Crystal, System, Theory, Remark, Result
Ta substituting for Al at the Σ5 (310)[001] symmetric tilt grain boundary in θ-CuAl2, one solute atom per 0.91 nm², RPBE, not checked against measurements, impurity segregation energy at the most favourable site with respect to a substitutional lattice site in bulk CuAl2 (negative = exothermic) -0.30 eV
Ti replacing Cu at the coincident-site interface formed by Al-terminated θ-CuAl2(001) and O-terminated α-quartz SiO2(0001), "substituting for Cu 1.9 Å from the interface plane, one solute atom per 1.08 nm², matched at 3:5 surface cells, rotated by 15°, SiO2 strained by 3.5% and -0.4%", r²SCAN, "not checked against measurements; an idealized interface, with no sites tried inside the SiO2; the partner has distorted", "bulk-to-segregation-site energy difference for the solute, substitutional in bulk CuAl2 as reference (negative = exothermic segregation) -0.64 eV"
Co substituting for Cu at the coincidence interface of Al-terminated θ-CuAl2(001) with N-terminated WC-type TaN(0001), "substituting on the most open Cu site, one solute atom per 1.08 nm², matched at 3:15 surface cells, rotated by 15°, TaN strained by 0.1% and -3.7%", r²SCAN, "not checked against measurements; an idealized interface, with no sites tried inside the TaN", "bulk-to-segregation-site energy difference for the solute, substitutional in bulk CuAl2 as reference (negative = exothermic segregation) 0.48 eV"
Mg substituting for Al at the coincidence interface of Al-terminated θ-CuAl2(001) with two sheets of graphene, "one solute atom per 1.08 nm², matched at 3:20 surface cells, rotated by 15°, graphene strained by 3.5% and -0.4%", rev-vdW-DF2, "not checked against measurements; an idealized interface, with no sites tried inside the graphene", impurity segregation energy at the most favourable site with respect to a substitutional lattice site in bulk CuAl2 (negative = exothermic) -0.35 eV